DFT results

4H-SiC [P63mc], Sc on Si's site next to interstitial H, 4H polytype, charge -2, on the Si site with 4 C at 1.88 to 1.89 Å by r2SCAN (remark: such values missed their lab check; the frozen core may make Si's shifts 10 to 20% too large) => initial-state Si 2p core-level binding-energy shift relative to the perfect crystal, averaged over 3 atoms 2.3 Å from the defect center -0.89 eV, initial-state Si 2p core-level binding-energy shift relative to the perfect crystal, averaged over 2 atoms 3.2 Å from the defect center -0.88 eV, initial-state Si 2p core-level binding energy shift relative to the pristine crystal for an atom 3.9 Å from the defect center -0.80 eV
tetragonal zirconium(IV) silicate (ZrSiO<sub>4</sub>) [#141], vacancy–hydrogen complex (V<sub>O</sub>–H<sub>i</sub>), in the q = +1 charge state by r2SCAN (remark: such values missed their lab check; the H fills the vacancy; the frozen core may make Si's shifts 10 to 20% too large) => initial-state Si 2p core-level binding energy shift relative to the pristine crystal for an atom 1.6 Å from the defect center 0.53 eV, initial-state Si 2p core-level binding energy shift relative to the pristine crystal for an atom 3.2 Å from the defect center 0.31 eV, initial-state Si 2p core-level binding energy shift relative to the pristine crystal for an atom 4.0 Å from the defect center 0.43 eV